First-principles data

DFT (r2SCAN) predicts that Ag2PtGa (F-43m) has a density of electronic states g(E) within roughly 0.2 eV on either side of the Fermi level of 0.312 states/eV per atom and an average Fermi velocity of 11.05 10⁵ m/s.

DFT (LDA) gives ordered PtS0.5Se0.5Te (Pm) (+1% biaxial strain parallel to (001)) a density of electronic states g(E) within roughly 0.2 eV on either side of the Fermi level of 0.331 states/eV per atom.

optB88-vdW predicts that ZrPtNi2Si4 (Pm) (+3% shear strain between [010] and [001]) has a density of electronic states g(E) within roughly 0.2 eV on either side of the Fermi level of 0.393 states/eV per atom.

DFT-PBE predicts that C2TaTi (R-3m) (uniaxial strain ε = -1% along [0001]) has a density of electronic states g(E) within roughly 0.2 eV on either side of the Fermi level of 0.292 states/eV per atom and an average Fermi velocity of 6.760 10⁵ m/s.